Calculated properties

a mean-field microkinetic model on optB88-vdW//rev-vdW-DF2 (worse than guessing on published processes) gives the thermal ALD process NiCl₂ → SiH₂Cl₂ for NiSi on NiSi(010) with mixed Ni/Si termination, axes b < a < c (doses: 10 Pa for 2 s then 100 Pa for 10 s, with 5 s purges) (remark: this model missed its lab check; growth may be false or begin too cold, as the functionals may put it too far downhill; growth from the precursor alone may be false; some by-products' volatility is assumed; saturation is unsure, as dense layers rebuild the surface; unlimited, CVD-like growth from an endless supply of gas, off the film's composition; the amount may depend on the film's assumed reach) a net Ni growth per cycle (400 °C) of 41 atoms/nm² and a net Si growth per cycle (400 °C) of 83 atoms/nm².